Computed values

| compound | space group | system | theory | average O–In bond length (3 bonds of the defect O, 64-site supercell, single k-point) [angstrom] | average N–In bond length (3 bonds of the defect N, 64-site supercell, single k-point) [angstrom] |
|---|---|---|---|---|---|
| zinc-blende InP | F-43m | N on P's site next to O on P's site, charge -1, C1 but nearly Cs symmetry | HSE06 at r²SCAN's lattice | 2.176 | 2.207 |